At the DFT-r2SCAN level, an additional N atom in a-W4N (in one cell, highest saddle point of the easiest endless diffusion path, with W neighbours at 1.97, 1.98, 2.11 and 2.12 Å, ZPE neglected) (remark: not checked against measurements; exchange with the host's own atoms wasn't searched, and may be easier; for H in metallic glasses such barriers are mostly above the measured ones; a learned potential made the glass) shows a permeation activation energy (per atom, referenced to gas-phase N2) of 0.71 eV and an activation barrier for diffusion of 2.28 eV. At the DFT-r2SCAN level, an additional N atom in a-Mo2C (mean over sampled cells, zero-point vibrations neglected) (remark: not checked against measurements; a saddle's energy may be too low, if the glass itself settled; a cell of the glass isn't fully settled; the settled glass's own saddles weren't calculated, which makes the barrier unsure; for H in metallic glasses such barriers are mostly above the measured ones; a learned potential made the glass) shows a permeation activation energy (per atom, referenced to gas-phase N2) of 1.23 eV. According to RPBE on rescaled r2SCAN geometries, an extra C atom in amorphous Ru37Ta37N26 (in one cell, at the highest saddle of the easiest endless path, with nearby atoms Ru 1.85, Ru 1.87, Ta 2.30, Ta 2.50, Ta 2.51 Å away, without zero-point energy) (remark: not checked against measurements; a cell of the glass isn't fully settled; the settled glass's own saddles weren't calculated, which makes the barrier unsure; for H in metallic glasses such barriers are mostly above the measured ones; a learned potential made the glass) has an E_P per atom, from diamond of 1.51 eV and an activation barrier for diffusion of 2.00 eV. According to DFT-r2SCAN, an additional Br atom in a-Ti35Si22N43 (mean over sampled cells, zero-point vibrations neglected) (remark: not checked against measurements; a saddle's energy may be too low, if the glass itself settled; leaves out a cell with no converged saddle; for H in metallic glasses such barriers are mostly above the measured ones; a learned potential made the glass) has a permeation activation energy (per atom, referenced to gas-phase Br2) of 4.62 eV. According to DFT-r2SCAN, an additional S atom in a-TaN (mean over sampled cells, zero-point vibrations neglected) (remark: not checked against measurements; the glass itself settled at a saddle, which makes this unsure; one hop may have a higher saddle; leaves out a cell with no converged saddle; for H in metallic glasses such barriers are mostly above the measured ones; a learned potential made the glass) has a permeation activation energy (per atom, referenced to gas-phase triplet S2) of 3.15 eV. According to RPBE on rescaled r2SCAN geometries, an additional O atom in a-TiB2 (single cell, highest saddle of the easiest percolating path, neighbours B 1.36, Ti 1.90, Ti 2.04, Ti 2.40 Å, no ZPE) (remark: not checked against measurements; for H in metallic glasses such barriers are mostly above the measured ones; a learned potential made the glass) has a permeation activation energy (per atom, referenced to gas-phase triplet O2) of -0.19 eV and an activation barrier for diffusion of 2.76 eV. According to DFT-r2SCAN, an additional C atom in a-Ta50C25N25 (mean over sampled cells, zero-point vibrations neglected) (remark: not checked against measurements; one hop may have a higher saddle; exchange with the host's own atoms wasn't searched, and may be easier; for H in metallic glasses such barriers are mostly above the measured ones; a learned potential made the glass) has an E_P per atom, from diamond of 2.91 eV. At the PBEsol on rescaled r2SCAN geometries level, an additional Cl atom in a-Ru72B28 (in one cell, highest saddle point of the easiest endless diffusion path, with Ru neighbours at 2.16, 2.16, 2.19 and 2.67 Å, ZPE neglected) (remark: not checked against measurements; one hop may have a higher saddle; for H in metallic glasses such barriers are mostly above the measured ones; a learned potential made the glass) shows a permeation activation energy (per atom, referenced to gas-phase Cl2) of 4.37 eV.